r2SCAN meta-GGA predicts that AuLaPdY (F-43m, cubic) has an imaginary part of the dielectric constant due to interband transitions at 3 eV of 7.7 and an imaginary part of the dielectric constant due to interband transitions at 5 eV of 10.
r2SCAN meta-GGA predicts that BHfNiRu2 (P4/mmm, tetragonal) has an imaginary part of the dielectric constant due to interband transitions at 3 eV of 21 and an imaginary part of the dielectric constant due to interband transitions at 5 eV of 12.
r2SCAN+rVV10 predicts that Cl2CrF4 (C2/m, monoclinic) has an imaginary part of the dielectric constant due to interband transitions at 0.5 eV of 2.0, an imaginary part of the dielectric constant due to interband transitions at 0.75 eV of 0.53, an imaginary part of the dielectric constant due to interband transitions at 1 eV of 0.22, an imaginary part of the dielectric constant due to interband transitions at 1.25 eV of 0.17, an imaginary part of the dielectric constant due to interband transitions at 1.5 eV of 0.12 and an imaginary part of the dielectric constant due to interband transitions at 2 eV of 0.01.
r2SCAN meta-GGA gives YSc5Al4 (P4/mmm) an imaginary part of the dielectric constant due to interband transitions at 3 eV of 11 and an imaginary part of the dielectric constant due to interband transitions at 5 eV of 5.4.
r2SCAN meta-GGA gives Ir5Pt (P4/mmm, tetragonal) an imaginary part of the dielectric constant due to interband transitions at 3 eV of 17 and an imaginary part of the dielectric constant due to interband transitions at 5 eV of 6.1.
r2SCAN meta-GGA predicts that AcCuLaS4 (P2_1/m, monoclinic) has an imaginary part of the dielectric constant due to interband transitions at 0.5 eV of 0.00, an imaginary part of the dielectric constant due to interband transitions at 0.75 eV of 0.03, an imaginary part of the dielectric constant due to interband transitions at 1 eV of 0.27, an imaginary part of the dielectric constant due to interband transitions at 1.25 eV of 0.85, an imaginary part of the dielectric constant due to interband transitions at 1.5 eV of 0.92 and an imaginary part of the dielectric constant due to interband transitions at 2 eV of 1.2.
r2SCAN meta-GGA predicts that CoFeHf2 (P4/mmm, tetragonal) has an imaginary part of the dielectric constant due to interband transitions at 3 eV of 18 and an imaginary part of the dielectric constant due to interband transitions at 5 eV of 11.
r2SCAN meta-GGA gives Al3Ga2La (C2/m, monoclinic) an imaginary part of the dielectric constant due to interband transitions at 3 eV of 19 and an imaginary part of the dielectric constant due to interband transitions at 5 eV of 6.7.
r2SCAN+rVV10 predicts that RhSe6Ti2 (C2/m, monoclinic) has an imaginary part of the dielectric constant due to interband transitions at 0.5 eV of 5.5, an imaginary part of the dielectric constant due to interband transitions at 0.75 eV of 10, an imaginary part of the dielectric constant due to interband transitions at 1 eV of 11, an imaginary part of the dielectric constant due to interband transitions at 1.25 eV of 13, an imaginary part of the dielectric constant due to interband transitions at 1.5 eV of 12 and an imaginary part of the dielectric constant due to interband transitions at 2 eV of 11.
r2SCAN meta-GGA predicts that S4ScY3 (Cmmm, orthorhombic) has an imaginary part of the dielectric constant due to interband transitions at 3 eV of 1.2 and an imaginary part of the dielectric constant due to interband transitions at 5 eV of 3.5.
r2SCAN meta-GGA predicts that In4MgNi2Y (Amm2, orthorhombic) has an imaginary part of the dielectric constant due to interband transitions at 3 eV of 16 and an imaginary part of the dielectric constant due to interband transitions at 5 eV of 7.5.
r2SCAN meta-GGA gives Pd4Si2Sr3 (C2/m, monoclinic) an imaginary part of the dielectric constant due to interband transitions at 3 eV of 7.2 and an imaginary part of the dielectric constant due to interband transitions at 5 eV of 4.4.